Simulation summary

When the (10-12) surface plane of trigonal ScZr<sub>2</sub>N<sub>3</sub> (No. 164) (terminated by ScZr<sub>2</sub>N<sub>3</sub> over ScZr<sub>2</sub>N<sub>3</sub>) is calculated with r²SCAN, the vertical relaxation of surface nitrogen (negative towards the centre of the slab) is 0.01 Å, the vertical relaxation of surface zirconium (negative towards the centre of the slab) is -0.11 Å and the vertical relaxation of surface scandium (negative towards the centre of the slab) is -0.09 Å.